Calculated properties

crystal & case & theory & remark & result \\
\hline
bare, unpassivated (110) InAs & surface In atom (bonded to 3 As, and to O of the adsorbate; 0.3 Å below the adsorbate-free surface's top heavy atom) beside the adsorbed product of the step MeOH → OMe* + H* (MeOH dissociates at a bond to H), θ = 0.64 nm⁻² & r2SCAN ΔSCF on r2SCAN+rVV10 geometries & its lab check passed, but had no case like this; the product may have lower forms & indium 3d5/2 core-electron binding energy shift (ΔCEBE) from the same level in the substrate -0.25 eV; initial-state component of the In 3d5/2 binding energy shift with respect to the substrate line -0.59 eV; relaxation contribution to the In 3d5/2 chemical shift with respect to the substrate peak 0.34 eV \\
hydroxylated bixbyite In2O3(111), with 3.4 bridging OH per nm² & surface In atom (bonded to 6 O; 1.7 Å below the adsorbate-free surface's top heavy atom) beside reacted HCl (split into Cl (on In) and H (on O)), coverage 0.56 per nm² & PBEsol ΔSCF on r2SCAN+rVV10 geometries & its lab check passed, but had no case like this; other products may be lower & indium 3d5/2 core-electron binding energy shift (ΔCEBE) from the same level in the substrate 0.37 eV \\
hydroxylated SnO$_{2}$(110) surface of rutile carrying 4.7 terminal plus 4.7 bridging OH per nm² & In atom (in CH3In; bonded to C, and to 4 O of the surface) of the adsorbed product of the step O-H* + O-InMe2* → (O)2InMe* + CH4 (earlier: InMe3 binds at O-H and loses Me as CH4), θ = 0.78 nm⁻² & HSE06 ΔSCF on r2SCAN+rVV10 geometries & not checked against measurements; the product may have lower forms & ΔCEBE(In 3d5/2) relative to In bonded to 3 C in gas-phase InMe3 -0.10 eV \\
bare wurtzite ZnO(10-10) & In atom (in C2H6In; bonded to 2 C, and to 2 O of the surface) of the adsorbed product of the step InMe3 → InMe2* + Me*, coverage 0.75 per nm² & HSE06 ΔSCF on r2SCAN+rVV10 geometries & not checked against measurements; the product may have lower forms & ΔCEBE(In 3d5/2) relative to In bonded to 3 C in gas-phase InMe3 -0.53 eV \\
bare, unpassivated (110) InP & surface In atom (bonded to 3 P, and to F of the adsorbate; 0.3 Å below the adsorbate-free surface's top heavy atom) beside reacted ClF3 (split into Cl (on In and P), 2 × F (on In) and F (on P)), θ = 0.68 nm⁻² & r2SCAN ΔSCF on r2SCAN+rVV10 geometries & its lab check passed, but had no case like this; other products may be lower & indium 3d5/2 core-electron binding energy shift (ΔCEBE) from the same level in the substrate 0.14 eV; initial-state component of the In 3d5/2 binding energy shift with respect to the substrate line -0.20 eV; relaxation contribution to the In 3d5/2 chemical shift with respect to the substrate peak 0.34 eV \\
clean Si-Co-Si trilayer-terminated CoSi$_{2}$(111) & In atom (bonded to 3 C, and to Co of the surface) of intact adsorbed InMe3, θ = 0.91 nm⁻² & RPBE ΔSCF on r2SCAN+rVV10 geometries & not checked against measurements; at best metastable, as a reacted form is lower & work-function-corrected In 3d5/2 core-level shift relative to In bonded to 3 C in gaseous InMe3 (adsorbate-free surface Φ added) -2.87 eV \\